Simulation summary

compound, symmetry, case, theory, result
Zr3SnO8, P-1, -, r²SCAN, volume per atom 11.8 A^3/atom
Na2AuSb, Cmcm, -, r²SCAN, "phononic thermal conductivity κph parallel to the crystallographic a axis at 300 K from the BTE at the r2SCAN level 0.74 W/mK; b-axis κl at T = 300 K obtained by solving the BTE with the r²SCAN functional 0.62 W/mK; κph ∥ c (300 K, BTE, r2SCAN) 0.91 W/mK; phonon mean free path at 50% cumulative lattice thermal conductivity at 300 K (BTE, r2SCAN) 14.5 nm; average lattice thermal conductivity κL at 300 K without isotope scattering (Boltzmann transport equation, r2SCAN) 0.76 W/mK; four-phonon (4ph) share of scattering among the phonons responsible for heat transport at 300 K from the Peierls–Boltzmann equation in r2SCAN 20.6 %"
La3AlO6, Cmc21, -, r²SCAN, ε∞ (r2SCAN) 3.89
ScV2Al4, I4/mmm, "wavelength: 633, thickness: 10", GGA-PBEsol, CIELAB a* − b* -16.1
CaZn2O3, Immm, (010) surface, r²SCAN, ionization energy 5.01 eV
SnSiO3, P2/c, -, HSE, calculated direct band gap 3.39 eV
HfAsTe, Immm, -, Boltzmann equation in r²SCAN+rVV10, "coherence fraction κC/(κP + κC) at 300 K from r2SCAN BTE calculations 0.54 %; average frequency-normalised phonon linewidth at 300 K (Boltzmann transport, r2SCAN) 0.31 %"
SrPd2Ge2, I4/mmm, -, r²SCAN, mass per unit volume 7.44 g/cm³; energy above the convex hull of competing phases -30 meV atom⁻¹; E_coh per atom 4.28 eV/atom; N(EF) 0.53 per eV per atom
ordered Mg0.5Cd0.5S, I-42d, -, HSEsol, volume per atom 23.4 A^3/atom
LaAgZnAs2, P3m1, -, HSE, calculated band-gap energy 0.76 eV
RhPd3Sb8, P2/m, -, r²SCAN, resistivity ρ at 300 K 22.2 uOhm cm
mullite-type Bi2Ga2Al2O9, -, -, "a calculation of effective masses (r²SCAN on HSE06's structure, without spin-orbit coupling)", magnitude of the exchange splitting of the conduction band edge 0.00 eV; splitting between the lowest and next conduction bands at the conduction band minimum 1.21 eV; closest approach in energy of the top valence band to the next lower band around the VBM 0.00 eV; lowest hole effective mass in any crystal direction 1.20 m_0; hole effective mass in the heaviest direction 5.78 m_0; splitting between the spin-up and spin-down valence band maxima 0.00 eV